Q: What does DFT-r2SCAN give for Li₂AgAsI₆ (space group R3̄, #148) (under 4 GPa pressure)?
A: The harmonic average of the effective mass of holes over crystal directions is 0.498 m0.

Task: estimate the optB86b-vdW result for Ca₃CdNb₂O₉ (space group P3̄m1, #164) (remark: doubtful).
Answer: harmonic average of the effective mass of holes over crystal directions 1.309 m0

Task: estimate the DFT-PBEsol result for ScAl₆BN₈ (space group P3m1, #156).
Answer: harmonic average of the effective mass of holes over crystal directions 0.987 m0, modulus of rigidity (Hill average) 40.39 GPa, VRH Young's modulus 113.4 GPa, single-crystal elastic constant C11 267.6 GPa and single-crystal elastic constant C12 203.4 GPa

Task: estimate the MVS result for BeCdHgSe₃ (space group P3m1, #156).
Answer: harmonic average of the effective mass of holes over crystal directions 0.382 m0